Calculated properties

α-Al$_{2}$O$_{3}$ (0001), clean surface, etch step *AlCl + HCl(g) → *AlCl-Cl + H (on 1 O) (HCl splitting its H-Cl bond; once the site has reacted with 1 HCl), in-plane supercell area: 1.37 nm2; ωB97M-V//r2SCAN+rVV10 (remark: not checked against measurements; a barrierless path may exist); activation barrier relative to the adsorbed state 0.83 eV; energy of the TS referenced to the separated reactants 0.03 eV; E$_{a}$,rev 0.27 eV
Si(100)-2×1:H, with a single H on every dimer atom, reaction SiH3(NSi2H6) → SiH3* + NSi2H6* (opening one of the surface's Si-Si bonds), 1.18 nm² periodic slab model; r2SCAN+rVV10 (remark: this method missed its lab check on barriers); activation energy from the adsorbed state 1.88 eV; transition-state energy referenced to the reactants at infinite separation 1.46 eV
bare TiN(100), reaction Mo(NMe2)4 → Mo(NMe2)3* + NMe2* (Mo(NMe2)4 = tetrakis(dimethylamido)molybdenum), 1.16 nm² cell; rev-vdW-DF2//r2SCAN+rVV10 (remark: r2SCAN+rVV10 missed its lab check on barriers; a higher saddle may lie on the way; a structure isn't fully relaxed; crowded by its periodic images; the path was followed in a higher electronic state); activation energy from the adsorbed state 0.67 eV; transition-state energy referenced to the reactants at infinite separation -1.83 eV
β-Si$_{3}$N$_{4}$(0001) surface terminated with 6.0 OH nm⁻² and 6.0 NH nm⁻², reaction C4H12NSi* + H2O → C4H13NOSi + H* at a full inhibitor layer of bis(dimethylamino)dimethylsilane (bound by SiMe2(NMe2)2 + H* → SiC4H12N* + C2H7N; 2.0 per nm²), 1.50 nm² periodic slab model; optB88-vdW//r2SCAN+rVV10 (remark: r2SCAN+rVV10 missed its lab check on layers' densities and losses; the slab has a lower form); activation energy from the adsorbed state 1.50 eV; transition-state energy referenced to the reactants at infinite separation 1.10 eV; reaction energy to the adsorbed products, relative to the separated reactants -0.35 eV; ΔE$_{rxn}$ (separated reactants → separated products) 0.86 eV; ΔE$_{des}$ (gaseous product) 1.21 eV
TiO$_{2}$ in the amorphous state, reaction Ti-O + HF → Ti-F + H-O of one molecule with one Ti-O bond, reaction at the bond whose TS lies lowest of those examined; r2SCAN+rVV10 (remark: barely checked against measurements; a learned potential made the glass; probably about 0.2 eV too low, to judge by coupled cluster on molecules; the search is unsure in glasses with a metal; the molecule may have easier ways to react; the attacked bond doesn't fully break; includes the molecule's move from another atom, where it may react more easily); energy barrier relative to the most stable pre-reaction complex at the bond 0.14 eV
α-cristobalite SiO$_{2}$(101) with single silanols (one OH per surface Si) at 4.9 per nm², reaction O-H* + Ta(NMe2)5 → O-Ta(NMe2)4* + HNMe2 (first ligand exchange), 1.63 nm² simulation cell; HSE06-D3(BJ)//r2SCAN+rVV10 (remark: r2SCAN+rVV10 missed its lab check on barriers; a lower path may exist; the saddle may be that of another motion); activation barrier from an intermediate 0.21 eV; apparent barrier referenced to separated reactants -0.85 eV; ΔE‡_rev (adsorbed products) 1.02 eV; overall barrier height, largest energy difference between any state and a later, higher one, counting desorption 0.60 eV
Rh(111) bearing 1.0 terrace F per nm², etch step *RhF2 + *F → RhF3(g) (the Rh is an adatom, and takes F from the terrace), in-plane supercell area: 0.99 nm2; RPBE//r2SCAN+rVV10 (remark: not checked against measurements; a higher saddle may lie on the way; its electronic state is in doubt; r2SCAN+rVV10's magnetism here may be an artefact); activation energy 0.41 eV; barrier for the reverse step, starting from the adsorbed products 0.00 eV
F-terminated amorphous HfO$_{2}$ (6.7 F nm⁻²), reaction SiMe3(NMe2) → SiMe3* + NMe2* (SiMe3(NMe2) = (dimethylamino)trimethylsilane), 1.19 nm² periodic slab model; optB88-vdW//r2SCAN+rVV10 (remark: r2SCAN+rVV10 missed its lab check on barriers; a lower path may exist; one patch of a glass that a learned potential made; the slab has a lower form); activation energy from the adsorbed state 1.50 eV; transition-state energy referenced to the reactants at infinite separation -0.06 eV